{"compound": "clean Al(111)", "system": "surface Al atom (bonded to 6 Al, and to C of the adsorbate; 0.6 Å above the adsorbate-free surface's top heavy atom) beside reacted ZnEt2 (split into C2H5Zn (on Al) and C2H5 (on Al)), coverage 0.91 per nm²", "method": "PBEsol ΔSCF on r²SCAN+rVV10 geometries", "remark": "its lab check passed, but had no case like this; other products may be lower", "Al 2p3/2 core-level binding energy relative to EF (calibrated against one experimental peak) [eV]": 72.57, "Al 2p3/2 binding energy shift relative to the substrate peak [eV]": -0.07}